{"formula": "VFe2Ni2", "sg": "C2/m, monoclinic", "xc": "DFT-PBEsol", "remark": "not the ground state; doubtful", "cell volume per atom [Å^3/atom]": 10.9}
{"formula": "Ba2Mg4CoPt", "sg": "Amm2, orthorhombic", "case": "1 + 1 superlattice", "xc": "DFT-PBEsol", "cell volume per atom [Å^3/atom]": 25.2}